1. Zr4SeS3 (I4mm): GFN1-xTB (tight binding) mean density of states in a window of roughly ±0.4 eV centred on E_F 3.360 states/eV per atom
2. CaLa2P (11-20) surface (No. 166), 6.0 Å film: PBEsol work function φ 2.73 eV